First-principles data

We ran r2SCAN+rVV10 on the reaction O-Al(OMe)2* + H2O → O-Al(OH)(OMe)* + MeOH (co-reactant's ligand exchange; following O-H* + Al(OMe)3 → O-Al(OMe)2* + MeOH; the grafted Al is bonded to one O and one OH of the surface) on OH-terminated α-cristobalite SiO2(101) with 4.9 OH nm⁻² as single silanols (1.63 nm² cell) and found that its saddle-point distance R(Al···O) of the bond formed in the reaction is 1.79 Å, its H-O distance at the transition state (a bond that the reaction forms, shorter of two) is 1.14 Å, its H-O distance at the transition state (a bond that the reaction forms, longer of two) is 1.24 Å, its transition-state O-H bond length, shorter of the two bonds broken is 1.17 Å, its transition-state O-H bond length, longer of the two bonds broken is 1.30 Å and its saddle-point distance R(Al···O) of the bond broken in the reaction is 1.84 Å.